When cadmium diarsenide (CdAs2) (space group I4122) (+1.6% (100) biaxial strain, out-of-plane dimension fixed) is calculated with r2SCAN meta-GGA, the electron band mass is 0.22 m0. When unstrained CdAs2 (I4122) is measured, the electron mass is 0.2 m_e.